{"formula": "mercury–sulfur defect pair in the Ga32In4N36 lattice", "xc": "HSE06 momentum matrix elements and transition energies", "radiative electron-capture coefficient Cn [10⁻¹³ cm³/s]": 4.17}
{"formula": "GaN:Hg", "xc": "HSE06 momentum matrix elements and transition energies", "radiative electron-capture coefficient Cn [10⁻¹³ cm³/s]": 0.625}
{"formula": "Hg in Al18Ga12In6N36", "xc": "HSE06 momentum matrix elements and transition energies", "radiative electron-capture coefficient Cn [10⁻¹³ cm³/s]": 0.425}
{"formula": "Al18Ga18N36:Ca", "xc": "HSE06 momentum matrix elements and transition energies", "radiative electron-capture coefficient Cn [10⁻¹³ cm³/s]": 0.307}
{"formula": "lithium–oxygen defect pair in the Al9Ga27N36 lattice", "xc": "HSE06 momentum matrix elements and transition energies", "radiative electron-capture coefficient Cn [10⁻¹³ cm³/s]": 0.263}
{"formula": "phosphorus–beryllium defect pair in the Al6Ga30N36 lattice", "xc": "HSE06 momentum matrix elements and transition energies", "radiative electron-capture coefficient Cn [10⁻¹³ cm³/s]": 0.838}